Computed values

rev-vdW-DF2 predicts that AlCuNi$_2$ (space group I4/mmm) (+1% biaxial strain in the (001) plane, other dimensions held) has a DOS near E$_F$ (about ±0.2 eV) of 0.325 states/eV per atom, a Fermi velocity averaged over the Fermi surface of 6.845 10⁵ m/s, a strain energy E$_s$ of 2.410 meV per atom and a mean in-plane stress σ$_∥$ (positive = tensile) of 3.441 GPa.
HSE06 gives Cu$_2$OSe (space group I-42d) a frequency of the lowest Γ-point optical mode (negative values denote imaginary frequencies) of -25.37 1/cm.
r²SCAN gives AgHg$_2$InSe$_3$Te (space group Cm) an average bond length from Se to its 4 closest atoms of 2.667 Å and an average bond length from Te to its 4 closest atoms of 2.800 Å.
PBEsol predicts that half-Heusler ScPtSb (space group F-43m) has a heat of formation of -1.19 eV/atom.
PET-OMat-S (machine-learned potential) predicts that Cd$_2$Hg$_2$S$_5$Zn (space group I-4m2) (-0.5% biaxial strain in the (001) plane) has a cell volume per atom of 25.1 A^3/atom.
PBEsol gives SiSn (space group R-3m) (-1% uniaxial strain along [0001]) (remark: doubtful) a Fermi velocity averaged over the Fermi surface of 4.548 10⁵ m/s.
HSE06 predicts that CaScAs (space group P4/nmm) has a DOS near E$_F$ (about ±0.2 eV) of 0.192 states/eV per atom, a Hill shear modulus of 44.65 GPa, a polycrystalline Young's modulus (Hill) of 107.0 GPa, a c$_{11}$ of 109.0 GPa, a c$_{12}$ of 45.96 GPa and a c$_{13}$ of 25.92 GPa.
HSE06 gives BeZn3S4 (space group P-43m) a computed bandgap energy of 4.04 eV.